First-principles data

When Zn7S3Te4 (Imm2) is calculated with rVV10 (remark: doubtful: it includes the strain energy of another functional's geometry), the formation enthalpy is -0.58 eV/atom.

When alpha-nickel(II) sulfide (P63/mmc) is calculated with AM05, the formation enthalpy is -0.30 eV/atom. Measurements on it find a formation enthalpy of -0.481 eV/atom (NiAs type, 298 K).